Compound  System  Functional  Remark  Result
bare TiN(100)  (ethylcyclopentadienyl)(pyrrolyl)ruthenium adsorbed on a full inhibitor layer of bis(dimethylamino)dimethylsilane (bound by SiMe2(NMe2)2 → SiC4H12N* + C2H6N*; 1.1 per nm²), less one molecule per cell,, 1.78 nm² cell  transition-state theory on rev-vdW-DF2//r²SCAN+rVV10  not checked against measurements; with estimated vibrations  Arrhenius E_des for intact molecular desorption at 250 °C 2.39 eV; log10 of the molecular desorption rate constant in s⁻¹ at 150 °C -10.5; log10 of the molecular desorption rate constant in s⁻¹ at 250 °C -5.1; log10 of the molecular desorption rate constant in s⁻¹ at 350 °C -1.4
clean ruthenium (0001) surface  bis(cyclopentadienyl)dimethylhafnium adsorbed on a full inhibitor layer of aniline (bound by aniline → C6H6N* + ½ H2; 1.9 per nm²), less one molecule per cell,, 1.57 nm² cell  transition-state theory on r²SCAN+rVV10  not checked against measurements; with estimated vibrations  Arrhenius E_des for intact molecular desorption at 250 °C 1.82 eV; log10 of the pre-exponential for desorption of the adsorbed molecule without reaction, in s⁻¹, at 250 °C 20.3; log10 of the molecular desorption rate constant in s⁻¹ at 150 °C -1.3; log10 of the molecular desorption rate constant in s⁻¹ at 250 °C 2.8; log10 of the molecular desorption rate constant in s⁻¹ at 350 °C 5.6
clean tungsten (110) surface  MoCl5 adsorbed on a full inhibitor layer of phenol (bound by phenol → C6H5O* + ½ H2; 2.7 per nm²), less one molecule per cell,, 1.48 nm² cell  transition-state theory on optB88-vdW//r²SCAN+rVV10  not checked against measurements; with estimated vibrations  Arrhenius E_des for intact molecular desorption at 400 °C 3.97 eV; log10 of the molecular desorption rate constant in s⁻¹ at 250 °C -19.6; log10 of the molecular desorption rate constant in s⁻¹ at 400 °C -11.1; log10 of the molecular desorption rate constant in s⁻¹ at 550 °C -5.7
amorphous MoO3 surface bearing 4.1 OH groups per square nanometer, a model of the native oxide on Mo metal  tricarbonyl(trimethylenemethane)ruthenium adsorbed on a full inhibitor layer of pyridine (bound by pyridine → C5H4N* + H*; 2.0 per nm²), 1.46 nm² cell  transition-state theory on optB88-vdW//r²SCAN+rVV10  not checked against measurements; a structure isn't fully relaxed; one patch of a glass that a learned potential made; with estimated vibrations  Arrhenius E_des for intact molecular desorption at 250 °C 0.93 eV; log10 of the molecular desorption rate constant in s⁻¹ at 150 °C 6.5; log10 of the molecular desorption rate constant in s⁻¹ at 250 °C 8.6; log10 of the molecular desorption rate constant in s⁻¹ at 350 °C 10.0
Si(100)-(2×1), with one NH2 and one H on each dimer, and every NH2 on the same side of the row  MoCl5 adsorbed, 1.18 nm² cell  transition-state theory on HSE06-D3(BJ)//r²SCAN+rVV10  not checked against measurements; includes a rearrangement of the surface; the adsorbed molecule has a nearly broken bond  Arrhenius E_des for intact molecular desorption at 250 °C 2.88 eV; log10 of the molecular desorption rate constant in s⁻¹ at 150 °C -16.5; log10 of the molecular desorption rate constant in s⁻¹ at 250 °C -10.0; log10 of the molecular desorption rate constant in s⁻¹ at 350 °C -5.5; log10 of the molecular desorption rate constant in s⁻¹ at 450 °C -2.3
bare cubic-phase TaN(100) with a distortion  (dimethylamino)trimethylsilane adsorbed, 1.54 nm² cell  transition-state theory on optB88-vdW//r²SCAN+rVV10  not checked against measurements; a structure isn't fully relaxed; its electronic state is in doubt; the ideal slab's distortion is peculiar to this cell  Arrhenius E_des for intact molecular desorption at 250 °C 1.13 eV; log10 of the molecular desorption rate constant in s⁻¹ at 150 °C 6.4; log10 of the molecular desorption rate constant in s⁻¹ at 250 °C 9.0; log10 of the molecular desorption rate constant in s⁻¹ at 350 °C 10.7; log10 of the molecular desorption rate constant in s⁻¹ at 450 °C 12.0
a-HfO2 with a surface OH coverage of 6.7 per nm²  ZrCl4 adsorbed on a full inhibitor layer of (dimethylamino)trimethylsilane (bound by SiMe3(NMe2) + H* → SiC3H9* + C2H7N; 2.5 per nm²), less one molecule per cell,, 1.19 nm² cell  transition-state theory on ωB97M-V//r²SCAN+rVV10  not checked against measurements; one patch of a glass that a learned potential made; with estimated vibrations  Arrhenius E_des for intact molecular desorption at 250 °C 2.43 eV; log10 of the molecular desorption rate constant in s⁻¹ at 150 °C -9.9; log10 of the molecular desorption rate constant in s⁻¹ at 250 °C -4.4; log10 of the molecular desorption rate constant in s⁻¹ at 350 °C -0.6
clean cobalt (0001) surface  bis(tert-butylimido)bis(dimethylamido)molybdenum adsorbed, 1.47 nm² cell  transition-state theory on optB88-vdW//r²SCAN+rVV10  not checked against measurements  Arrhenius E_des for intact molecular desorption at 250 °C 2.29 eV; log10 of the molecular desorption rate constant in s⁻¹ at 150 °C -4.2; log10 of the molecular desorption rate constant in s⁻¹ at 250 °C 1.1; log10 of the molecular desorption rate constant in s⁻¹ at 350 °C 4.6; log10 of the molecular desorption rate constant in s⁻¹ at 450 °C 7.1
α-cristobalite SiO2(101) surface with 4.9 NH2 groups per nm²  (cyclopentadienyl)tris(dimethylamido)hafnium adsorbed, 1.63 nm² cell  transition-state theory on HSE06-D3(BJ)//r²SCAN+rVV10  not checked against measurements; the slab has a lower form; the surface is metastable, as it has a lower form  Arrhenius E_des for intact molecular desorption at 250 °C 0.83 eV; log10 of the molecular desorption rate constant in s⁻¹ at 150 °C 8.9; log10 of the molecular desorption rate constant in s⁻¹ at 250 °C 10.8; log10 of the molecular desorption rate constant in s⁻¹ at 350 °C 12.1; log10 of the molecular desorption rate constant in s⁻¹ at 450 °C 13.0
clean platinum (111) surface  H2 adsorbed on a full inhibitor layer of 3-hexyne (bound by hexyne → C6H9* + ½ H2; 3.0 per nm²), 1.67 nm² cell  transition-state theory on optB88-vdW//r²SCAN+rVV10  r2SCAN+rVV10 missed its lab check on layers' densities and losses  Arrhenius E_des for intact molecular desorption at 250 °C 0.01 eV; log10 of the molecular desorption rate constant in s⁻¹ at 150 °C 12.0; log10 of the molecular desorption rate constant in s⁻¹ at 250 °C 12.1; log10 of the molecular desorption rate constant in s⁻¹ at 350 °C 12.1; log10 of the molecular desorption rate constant in s⁻¹ at 450 °C 12.1
amorphous WO3 with 4.1 OH/nm² (model of the native oxide on W)  bis(ethylcyclopentadienyl)ruthenium adsorbed on a full inhibitor layer of 3-hexyne (bound by hexyne + H* → C6H11*; 2.7 per nm²), less one molecule per cell,, 1.46 nm² cell  transition-state theory on r²SCAN+rVV10  not checked against measurements; one patch of a glass that a learned potential made; with estimated vibrations  Arrhenius E_des for intact molecular desorption at 250 °C 0.83 eV; log10 of the pre-exponential for desorption of the adsorbed molecule without reaction, in s⁻¹, at 250 °C 18.2; log10 of the molecular desorption rate constant in s⁻¹ at 150 °C 8.3; log10 of the molecular desorption rate constant in s⁻¹ at 250 °C 10.2; log10 of the molecular desorption rate constant in s⁻¹ at 350 °C 11.5
bare amorphous Al2O3  bis(ethylbenzene)molybdenum adsorbed, 1.11 nm² cell  transition-state theory on r²SCAN+rVV10  crowded by its periodic images; includes a rearrangement of the surface; one patch of a glass that a learned potential made  Arrhenius E_des for intact molecular desorption at 250 °C 1.58 eV; log10 of the pre-exponential for desorption of the adsorbed molecule without reaction, in s⁻¹, at 250 °C 19.1; log10 of the molecular desorption rate constant in s⁻¹ at 150 °C 0.3; log10 of the molecular desorption rate constant in s⁻¹ at 250 °C 3.9; log10 of the molecular desorption rate constant in s⁻¹ at 350 °C 6.3; log10 of the molecular desorption rate constant in s⁻¹ at 450 °C 8.1